Computed values

formula  space group  system  method  specific surface energy [J m⁻²]
Ti$_{3}$CN$_{2}$  P-3m1, #164  (10-10) surface, 5.2 Å film  DFT (r2SCAN)  3.22